DFT results

According to LAK, hexagonal titanium aluminium carbide 312 (space group P63/mmc) (r2SCAN structure) has a mean Fermi velocity of 4.65 ×10⁵ m/s.